Calculated properties

Calculations on Sb substituting for Te (next to 3 Pt) in HfPtSe2Te2 (P3m1) (1 in 8) with r²SCAN+D3(BJ) yield an energy of substitution of 0.41 eV.